DFT results

With LDA (VWN), we obtain for InY$_2$S [R$\bar{3}$m, no. 166] a near-Fermi-level density of states (DOS, window half-width ≈ 0.2 eV) of 0.507 states/eV per atom.
Calculations on MgPt6Ga [P4/mmm] with HSE03+SOC yield a near-Fermi-level density of states (DOS, window half-width ≈ 0.2 eV) of 0.575 states/eV per atom.
With SCAN, we obtain for CoTeI [Pmmn, no. 59] (uniaxially strained by +1.6% along [100]) a near-Fermi-level density of states (DOS, window half-width ≈ 0.2 eV) of 0.307 states/eV per atom.
With HSE06+D3(BJ), we obtain for Bi2Te3-type diindium tritelluride [R$\bar{3}$m, no. 166] (uniaxially strained by +3% along [11$\bar{2}$0]) a near-Fermi-level density of states (DOS, window half-width ≈ 0.2 eV) of 0.169 states/eV per atom, an energy difference ΔE with respect to the unstrained lattice of 5.381 meV per atom and an applied uniaxial stress (σ > 0 for tension) of 1.871 GPa.
Calculations on ordered Ga$_{0.5}$Al$_{0.5}$O [R$\bar{3}$m, no. 166] (+2.4% strain along [1$\bar{1}$00], no Poisson relaxation) with DFT (PBEsol) yield a near-Fermi-level density of states (DOS, window half-width ≈ 0.2 eV) of 0.034 states/eV per atom, an energy difference ΔE with respect to the unstrained lattice of 5.814 meV per atom and an applied uniaxial stress (σ > 0 for tension) of 7.214 GPa.
With optB86b-vdW+SOC, we obtain for RuMo [Pm$\bar{3}$m, no. 221] a near-Fermi-level density of states (DOS, window half-width ≈ 0.2 eV) of 2.097 states/eV per atom, a max. atomic spin moment m$_s$ of 0.250 Bohr magnetons and a magnitude of the largest atomic orbital magnetic moment of 0.005 Bohr magnetons.
Calculations on Nb3Ru2Cu [P4/mmm] with DFT (PBEsol) yield a near-Fermi-level density of states (DOS, window half-width ≈ 0.2 eV) of 0.950 states/eV per atom, an isotropically averaged Drude plasma energy of 4.797 eV, a ħω_p,ab of 5.034 eV, an unscreened plasma frequency along c of 4.286 eV, a direction-averaged ρλ of 8.583 10⁻¹⁶ Ω m² and a product of resistivity and electron mean free path in the ab plane of 7.846 10⁻¹⁶ Ω m².
With rev-vdW-DF2+U, we obtain for ordered MoIn$_{0.5}$Ga$_{0.5}$O$_3$ [Pm, no. 6] a near-Fermi-level density of states (DOS, window half-width ≈ 0.2 eV) of 0.060 states/eV per atom and a max. atomic spin moment m$_s$ of 1.864 Bohr magnetons.
Calculations on CuAlSn2O6 [R3] with r2SCAN meta-GGA (remark: doubtful: the average over energy may be far from the value at the Fermi level itself, and can even change the other way) yield a near-Fermi-level density of states (DOS, window half-width ≈ 0.2 eV) of 0.651 states/eV per atom.
Calculations on HfYB4 [Pmmm] with MVS yield a near-Fermi-level density of states (DOS, window half-width ≈ 0.2 eV) of 0.181 states/eV per atom.
Calculations on Ca4La4IrRu [I4/mmm] (-0.5% biaxial strain in the (001) plane) with r2SCAN+SOC yield a near-Fermi-level density of states (DOS, window half-width ≈ 0.2 eV) of 0.828 states/eV per atom.
With WC, we obtain for Al$_2$La$_6$O [Fm$\bar{3}$m, no. 225] (uniaxially strained by +0.75% along [110]) a near-Fermi-level density of states (DOS, window half-width ≈ 0.2 eV) of 1.049 states/eV per atom.